First-principles data

We ran HSE06 hybrid DFT on YZrCu2 (Amm2) (on the lattice of YZrPd2) and found that its density of states within about 0.2 eV of the Fermi level is 0.703 states/eV per atom and its mean Fermi velocity is 2.748 10⁵ m/s.
We ran rev-vdW-DF2 on MgRhCuSn (F-43m) and found that its density of states within about 0.2 eV of the Fermi level is 0.412 states/eV per atom and its mean Fermi velocity is 7.933 10⁵ m/s.
We ran HSE06 hybrid DFT on Ba₂AuIn₃ (#8) and found that its density of states within about 0.2 eV of the Fermi level is 0.553 states/eV per atom.
When MnCoS₂ (#115) is calculated with rVV10, the density of states within about 0.2 eV of the Fermi level is 0.715 states/eV per atom, the mean Fermi velocity is 2.074 10⁵ m/s, the shear modulus (Hill average) is 26.09 GPa, the Young's modulus (Hill average) is 66.72 GPa, the elastic constant C11 is 136.9 GPa and the elastic constant C12 is 83.94 GPa.